First-principles data

Task: estimate the PBEsol result for W3Ti4MoSi8 (Pm).
Answer: calculated band gap Eg 0.00 eV